crystal & symmetry & theory & maximum atomic magnetic moment μ_max [Bohr magnetons] & saturation magnetic polarisation Js [T] & energy by which FM order is favored over the best competing order [meV per magnetic atom] \\
\hline
AlNiKF6 & #12 & r2SCAN+rVV10 & 1.72 & 0.00 & -1 \\
V(OH)2 & P-3m1 & HSE06+D3 & 2.24 & 0.00 & -69 \\
FeCoHTeO6 & #7 & r2SCAN+U & 3.99 & 0.23 & -31.5 \\
VCaO3 & #15 & r2SCAN & 0.74 & 0.00 & -8 \\